Calculated properties

At the rev-vdW-DF2 level, SiHI2 adsorbed at 1.8 C6H6 nm⁻² precoverage on the Si-terminated tetragonal MoSi2(112) surface (supercell area of 1.65 nm²) shows a shortest Si-Si bond length at the adsorbate/surface interface of 2.38 Å, a length of the I–Si bond in the adsorbed state of 2.51 Å and a length of the Si–H bond in the adsorbed state of 1.50 Å.
According to HSE06+rVV10 on r2SCAN+rVV10 geometries, single Cs atom on S-deficient freestanding monolayer 1H-WS2, two neighbouring S atoms removed from the top surface (remark: not checked against measurements) has a through-layer migration barrier for an atom landing on the upper face, relative to its landing site of 12.88 eV and a through-sheet diffusion barrier from below, starting at the landing site of 12.52 eV.
According to HSE06 hybrid DFT, a Se-on-O substitution in inverse spinel zinc orthostannate [P4_122, #91] (occupying Wyckoff position 8d, a site with 3 Zn and 1 Sn contacts averaging 2.04 Å) (remark: the host's gap may be too narrow) has a (4+/2+) level relative to the valence band maximum of 0.80 eV, a (4+/2+) level's depth below the conduction band minimum of 2.51 eV, a (2+/0) level relative to the valence band maximum of 1.34 eV and a (2+/0) level's depth below the conduction band minimum of 1.97 eV.
At the rev-vdW-DF2 level, OOH adsorbed on Ru(0001) precovered with 3.1 Me-amd per nm² (1.59 nm² cell, Me-amd: N,N'-dimethylacetamidinate) (remark: this method missed its lab check on clean surfaces; an adsorbed state may be short-lived) shows a formation energy w.r.t. H2O(g) + H2(g) of 2.91 eV.